Computed values

Task: estimate the HSE06 + Boltzmann transport with a constant mean free path result for K₂Au₃ (space group Immm, #71) (r2SCAN structure, axes a < b < c) (remark: the same calculation in r2SCAN missed its lab check; so anisotropic that a polycrystal's value can lie far from the mean).
Answer: apparent carrier density from the size of the mean Hall coefficient at 295 K 1.75 ×10²² cm⁻³ and Hall mobility at 295 K per nm of mean free path 1.32 cm²/(V s)

Task: estimate the scalar-relativistic LDA result for an isolated pair of neutral Ga and Sn atoms (lowest electronic state found, relative to the separate atoms) (remark: not checked against measurements).
Answer: interaction energy (0.3 Å apart) 9460.4 eV, interaction energy (0.35 Å apart) 6345.3 eV, interaction energy (0.4 Å apart) 4464.0 eV, interaction energy (0.45 Å apart) 3177.7 eV, interaction energy (0.5 Å apart) 2259.1 eV and interaction energy (0.6 Å apart) 1226.4 eV

Task: estimate the ωB97M-V//ωB97X-D3(BJ) result for gaseous SiH3(dmp) (name: (3-dimethylaminopropyl)silane) (remark: not checked against measurements).
Answer: vertical ionization energy 8.42 eV and adiabatic ionization energy (the cation is rearranged) 7.71 eV

Task: estimate the RPBE result for Mn_W in W (space group Im3̄m, #229) (remark: it's magnetic in only some functionals).
Answer: local magnetic moment of the Mn defect atom along the cell's 2.56 μB

Task: estimate the PBEsol (partly with r2SCAN force constants) + T-matrix and Boltzmann transport result for K_Ga in GaAs (charge -2, K relaxed off the site, no free-carrier scattering, 1e20 defects/cm³) (remark: the same calculation in r2SCAN missed its lab check on dopants that give free carriers; the defect's scattering is probably a little low; from a small supercell, whose images affect the defect strongly; rough, as an atom is too loosely held to be harmonic).
Answer: lattice thermal conductivity at 300 K (with only the defect's force-constant change) 12.6 W/(m K)

Q: What does r2SCAN give for an O atom (neighbours Zn at 1.82 Å (which has 3 O), Zn at 1.87 Å (3 O), Zn at 1.88 Å (4 O); 3.6 Å from the defect) at an O vacancy (charge +1; the missing O was bonded to 1 Ga and 3 Zn; nearest metals Zn at 1.7 Å, Zn at 1.9 Å, Zn at 2.2 Å, Zn at 2.9 Å and Ga at 2.9 Å) in amorphous oxide with a metal composition of In:Ga:Zn = 1:3:6 (remark: not checked against measurements; a learned potential made the glass; this form is never the stable one in HSE06)?
A: The isotropic ¹⁷O hyperfine coupling is -21.4 MHz, the principal ¹⁷O hyperfine value (smallest in size) is -14.5 MHz, the principal ¹⁷O hyperfine value (middle in size) is -14.6 MHz and the principal ¹⁷O hyperfine value (largest in size) is -34.9 MHz.

Q: What does PBEsol give for perovskite SrTiO3 with 3 Ba for Sr in 4 formula units (lowest arrangement found, (110) film at +2% biaxial strain, space group Pm, pseudocubic axes a ≤ b, single domain at 0 K and fixed strain) (remark: the same calculation in r2SCAN+rVV10 missed its lab check; for one orientation of the dopants; the cell is polar, so this may be a frozen ferroelectric's response; omits the quantum motion that keeps real SrTiO3 non-polar)?
A: The lowest principal static permittivity is 28.1, the middle principal static permittivity is 59.1 and the highest principal static permittivity is 61.8.

Q: What does r2SCAN+rVV10 give for hydroxyl-terminated cubic bixbyite Y₂O₃(111) carrying 3.1 bridging OH groups per nm², after 1.0 OH groups per nm² were each replaced by one Cl (1.94 nm² cell)?
A: The shift of the vacuum level from the unmodified surface (against the potential deep in the slab) is 0.68 eV.